the elementary step Ir(1,5-cyclooctadiene)(cyclopentadienyl)* → Ir(cyclo[CCHCHCHCH])(1,5-cyclooctadiene)* + H* over Ir(100) (cod: 1,5-cyclooctadiene) was studied in optB88-vdW//rev-vdW-DF2 (remark: this method puts whole depositions too far uphill; an adsorbate's ring lies on the surface, and has nearly left its metal), where its ΔrE for separately adsorbed species equals -3.59 eV.

Within optB88-vdW//rev-vdW-DF2, the reaction AlH2(N(CH3)3)* → AlH2* + N(CH3)3* on Al-terminated D023-ZrAl3(110) (remark: this method puts whole depositions too far uphill) is found to have a ΔrE for separately adsorbed species of 0.05 eV.

The reaction OH* + aniline → NHPh* + H2O (surface group's replacement) on hydroxylated (0001) surface of hexagonal La2O3 with 10.0 OH groups per nm² (1.20 nm² supercell) was studied in r²SCAN+rVV10 (remark: not checked against measurements), where its reaction energy at the most stable site found, from separated reactants to separated products equals 0.31 eV.

Within r²SCAN+rVV10//rev-vdW-DF2, Rh(acac)3* → Rh(CH3C(O)CHC(CH2)O)(acac)2* + H* on Rh(100) (acac: acetylacetonate) (remark: this method puts whole depositions too far uphill) is found to have a ΔrE for separately adsorbed species of -2.32 eV.

Within PBE0-D3(BJ) on r²SCAN+rVV10 geometries, the reaction Si-CH3 + CH3OH → Si-OCH3 + CH4 of one molecule with one Si-CH3 bond in porous organosilica glass (SiCOH) with Me/Si = 2/3 (simulation cell: Si27C18O45H54) (single typical site: bond length 1.84 Å, Si under attack with 3 O and 1 C neighbors, departing C with 3 H and 1 Si neighbors and angles to the bond of 111°, 111° and 111°) (remark: the same calculation in r2SCAN+rVV10 missed its lab check on reaction energies; the glass is a bond-switching model) is found to have a reaction energy (relative to the gas-phase molecule and pristine glass, by-product in the gas phase, negative if exothermic) of -1.11 eV.

Within optB88-vdW//rev-vdW-DF2, Al(CH3)2Cl2* → Al(CH3)Cl2* + CH3* on the Al/Cu-terminated θ-CuAl2(101) surface (remark: this method puts whole depositions too far uphill) is found to have a ΔrE for separately adsorbed species of -0.32 eV.

The reaction Ga(CH3)2* → GaCH3* + CH3* (decomposition of an adsorbed fragment; the group's CH3 moves to a surface Ge atom that is three or more bonds from its site, and its Ga atom bonds to a surface Ge atom that is bonded to its site) at neighbouring atoms of two dimers in one row (Ge-Ga(CH3)2 and Ge-CH3) on Ge(001) 2×1 surface without co-adsorbates (2.56 nm² supercell) was studied in rev-vdW-DF2//r²SCAN+rVV10 (remark: not checked against measurements; the surface rearranged as it relaxed), where its ΔrE equals -0.34 eV and its reaction energy for forming the product at the most favourable site found equals -0.64 eV.

Within RPBE//rev-vdW-DF2, the reaction CH2NH2* → CH2* + NH2* on Co/Si-terminated CoSi2(110) (remark: not checked against measurements) is found to have a ΔrE for separately adsorbed species of -0.83 eV.

the reaction AlCpI* → AlI* + (Cp)* on Al-terminated Ni2Al3(10-11) was studied in r²SCAN+rVV10//rev-vdW-DF2 (remark: this method puts whole depositions too far uphill), where its ΔrE for separately adsorbed species equals -0.53 eV.

Within optB88-vdW//rev-vdW-DF2, SiH3Cl* dissociation into SiH3* and Cl* on the Si-terminated (112) surface of tetragonal MoSi2 with 16.9 preadsorbed F atoms per nm² (supercell area of 1.24 nm²) (remark: not checked against measurements; the surface itself rearranges; the layer rearranges into a higher form than its reference, and a lower one may exist; the layer has a lower arrangement that the search missed; may include a further rebuilding of the surface) is found to have a ΔrE for separately adsorbed species of 1.22 eV.

Within RPBE//rev-vdW-DF2, CH3OH(ads) → CH2OH(ads) + H(ads) on Mo(110) at a PF3 precoverage of 3.6 nm⁻² (supercell area of 1.12 nm²) (remark: not checked against measurements) is found to have a ΔrE for separately adsorbed species of -0.30 eV.

The reaction Si-CH3 + H2S → Si-SH + CH4 of one molecule with one Si-CH3 bond in hydrogenated a-SiC containing 42 atom % H (Si40C44H60 supercell) (one 1.89 Å Si–C bond selected for low product energy, attacked Si with 4 C neighbours, leaving C with 3 H and 1 Si neighbours at 104°, 109° and 122° to the bond) was studied in r²SCAN+rVV10 (remark: this method missed its lab check on reaction energies; the glass is a bond-switching model), where its reaction energy (relative to the gas-phase molecule and pristine glass, by-product in the gas phase, negative if exothermic) equals -0.96 eV.

The reaction O-H* + AlCl3 → O-AlCl2* + HCl (first ligand exchange) on hydroxylated monoclinic ZrO2(-111), with 2.3 terminal OH, 2.3 bridging OH and 2.3 H2O per nm² (cell area 1.33 nm²) was studied in r²SCAN+rVV10 (remark: not checked against measurements), where its reaction energy from separated reactants to separated products at the most favorable site found equals -2.18 eV.

the reaction HCOOH* → CHOH* + O* on Ru(0001) precovered with 1.9 chd per nm² (1.59 nm² cell, chd: 1,3-cyclohexadiene) was studied in rev-vdW-DF2 (remark: not checked against measurements; an adsorbed state may be short-lived), where its ΔrE for separately adsorbed species equals -0.68 eV.

Within r²SCAN+rVV10, the etch step (*C)3CH + Br(g) → (*C)3C• + HBr(g) (Br• taking H) on diamond(111) with a full monolayer of H on the top C atoms, one each (0.88 nm² supercell) (remark: not checked against measurements; without the halogen atom's spin-orbit coupling) is found to have a net reaction energy including product desorption, relative to the separated reactants of 0.37 eV.

Within rev-vdW-DF2, the reaction CHNH* → CH* + NH* on Al/Ru-terminated RuAl(110) (remark: not checked against measurements) is found to have a ΔrE for separately adsorbed species of -0.55 eV.

the reaction Ti(CH3CH(CH3)O)* → Ti* + CH3CH(CH3)O* on Si/Ti-terminated C54-TiSi2(131) (axes a < b < c) was studied in optB88-vdW//rev-vdW-DF2 (remark: this method puts whole depositions too far uphill), where its ΔrE for separately adsorbed species equals 0.58 eV.

The reaction O-H* + TiCl4 → O-TiCl3* + HCl (first ligand exchange) on hydroxylated bixbyite Y2O3(111), with 3.1 bridging OH per nm² (1.94 nm² cell) was studied in RPBE//r²SCAN+rVV10 (remark: not checked against measurements; other bonds change too), where its overall reaction energy, from separated reactants to separated products equals -0.55 eV and its desorption energy of the volatile product equals 0.01 eV.

Within r²SCAN+rVV10//rev-vdW-DF2, the surface dissociation step CH3N* + * → CH2N* + H* on Si/Ti-terminated Ti5Si3(0001) (remark: not checked against measurements; run without spin, with rev-vdW-DF2's change with spin added; the program warned about an electronic state) is found to have a ΔrE for separately adsorbed species of -0.69 eV.

Within optB88-vdW//rev-vdW-DF2, the reaction MoCp2* → Mo(Cp)* + (Cp)* on Si-terminated Mo5Si3(110) (remark: this method puts whole depositions too far uphill) is found to have a ΔrE for separately adsorbed species of -0.49 eV.

Within rev-vdW-DF2 on r²SCAN+rVV10 geometries, the reaction Hf-O + HCl → Hf-Cl + H-O of one molecule with one Hf-O bond in a-HfAl2O5 (at one 3.89 Å bond picked for a low transition state and for a low product, with the attacked Hf bonded to 6 O, and the leaving O to 1 Al and 2 Hf at angles of 64°, 67° and 134° to the bond) (remark: the same calculation in r2SCAN+rVV10 missed its lab check on reaction energies; a learned potential made the glass; other bonds change too; the search is unsure in glasses with a metal; the molecule falls apart with no barrier; the attacked bond doesn't fully break; counted from a lower form of the glass) is found to have a reaction energy ΔE referenced to the isolated molecule and the bare glass, negative if favorable of -0.58 eV.

The reaction O-AlEt2* + O3 → O-AlEt(OOOEt)* (oxidant's insertion; following O-H* + AlEt3 → O-AlEt2* + C2H6; the grafted Al is bonded to one O and one OH of the surface) on (0001)-oriented α-Al2O3 with a hydroxylated surface, 15.3 bridge-bonded OH per nm² (1.37 nm² supercell) was studied in rev-vdW-DF2//r²SCAN+rVV10 (remark: not checked against measurements), where its energy change on going from the separated reactants to the product equals -3.71 eV.

The etch step *PH2 + *PH → *P + PH3(g) (PH3 forming from PH2 and a neighbouring PH; once the site has reacted with 3 HBr) on adsorbate-free InP(110) (1.47 nm² supercell) was studied in ωB97M-V//r²SCAN+rVV10 (remark: not checked against measurements; other bonds change too; the initial surface may have a lower form; the reference surface relaxed to a lower form), where its reaction energy with the separated products as the final state equals 1.87 eV and its reaction energy to separated products at the most favourable site found equals 1.05 eV.

The reaction H* + H* → H2(g) (recombinative desorption) at two bonded surface atoms (Ga-H and As-H) on otherwise clean GaAs(110), strained by −1.5% in its plane (1.31 nm² cell) was studied in HSE06-D3(BJ)//r²SCAN+rVV10 (remark: not checked against measurements), where its energy change of reaction, final state = separated products equals 0.20 eV, its energy change of reaction up to the adsorbed products equals 0.09 eV and its desorption energy of the volatile product equals 0.11 eV.

The reaction O-H* + O-GaMe2* → (O)2GaMe* + CH4 (later ligand exchange; following O-H* + GaMe3 → O-GaMe2* + CH4; the grafted Ga is bonded to one O and one OH of the surface) on OH-covered bixbyite In2O3(111), bridging OH site density 3.4 per nm² (1.78 nm² supercell) was studied in ωB97M-V//r²SCAN+rVV10 (remark: not checked against measurements), where its reaction energy to separated products at the most favourable site found equals 0.61 eV.

The reaction TiCl4 → TiCl3* + Cl* (dissociative adsorption) on clean (10-10) surface of AlN (0.93 nm² supercell) was studied in RPBE//r²SCAN+rVV10 (remark: not checked against measurements; other bonds change too), where its energy change on going from the separated reactants to the product equals -2.54 eV.

The etch step (*Si)2(*SiCl)SiCl + Cl(g) → (*Si)2SiCl2 + *SiCl• (Cl• breaking the Si-Si dimer bond; biaxially strained by +2%) on Si(100)-(2×1), with one Cl on each dimer atom (1.23 nm² cell) was studied in RPBE//r²SCAN+rVV10 (remark: not checked against measurements; the product isn't quite the equation's; without the halogen atom's spin-orbit coupling), where its best-site reaction energy, ΔEr, with the separated reactants as the zero of energy equals -0.97 eV.

Al(CH3)2I* → Al(CH3)2* + I* on Al/Cu-terminated η2-CuAl(001) (axes b < c < a) was studied in optB88-vdW//rev-vdW-DF2 (remark: this method puts whole depositions too far uphill), where its ΔrE for separately adsorbed species equals 0.05 eV.

Within rev-vdW-DF2, the reaction Hf(N(CH3)2)2(NH2)(Cp)* → Hf(N(CH3)2)2Cp(NH)* + H* on Hf/N-terminated HfN(100) (remark: this method puts whole depositions too far uphill) is found to have a ΔrE for separately adsorbed species of -0.57 eV.

Within rev-vdW-DF2 on r²SCAN+rVV10 geometries, the reaction Ca-O + HF → Ca-F + H-O of one molecule with one Ca-O bond in amorphous CaMgSi2O6 (at one 2.45 Å bond picked for a low product, with the attacked Ca bonded to 5 O, and the leaving O to 1 Si, 1 Mg and 1 Ca at angles of 98° and 137° to the bond) (remark: the same calculation in r2SCAN+rVV10 missed its lab check on reaction energies; a learned potential made the glass; other bonds change too; the search is unsure in glasses with a metal; the molecule falls apart with no barrier) is found to have a reaction energy ΔE referenced to the isolated molecule and the bare glass, negative if favorable of -1.57 eV.

Within r²SCAN+rVV10//rev-vdW-DF2, the HfSi(210) surface reaction Hf(CH3)* → Hf(CH2)* + H* (Si-terminated slab, cell edges b < c < a) (remark: this method puts whole depositions too far uphill) is found to have a ΔrE for separately adsorbed species of 0.56 eV.

Within PBE0-D3(BJ) on r²SCAN+rVV10 geometries, the reaction Si-O + NH3 → Si-NH2 + H-O of one molecule with one Si-O bond in borosilicate glass with an atomic ratio B:Si = 4:15 (modeled as Si30B8O72) (average of 3 typical bonds) (remark: the same calculation in r2SCAN+rVV10 missed its lab check on reaction energies; the glass is a bond-switching model) is found to have a reaction energy ΔE referenced to the isolated molecule and the bare glass, negative if favorable of 0.95 eV.